Calculated properties

Task: estimate the LC-ωPBE-D3(BJ)/SMD//B3LYP-D4 result for the breaking of the Ge–H bond in GeH3-H by aqueous OH⁻ (adduct-free direct alternative to the lowest reaction path identified, at 1 M etchant with 3 more explicit waters) (remark: this method missed its lab check; ωB97M-V's barriers for Ge and SiGe are far above those from measured etch rates).
Answer: Gibbs energy barrier at 25 °C (largest rise from the reactants or any minimum reached first) 141.0 kJ/mol

Q: What does transition-state theory on r2SCAN+rVV10 give for the reaction SiH2Cl2(g) → SiHCl2* + H* (dissociative adsorption) at the two atoms of one dimer (bare Si and bare Si) on adsorbate-free Si0.75Ge0.25(001)-(2×1) (2.41 nm² supercell) (remark: this method missed its lab check on barriers; one random arrangement of the alloy)?
A: The log10 of the rate constant of crossing the barrier in s⁻¹ (from the adsorbed state, 800 °C) is 10.6 and the log10 of the rate constant of crossing the barrier in s⁻¹ (from the adsorbed state, 1000 °C) is 10.7.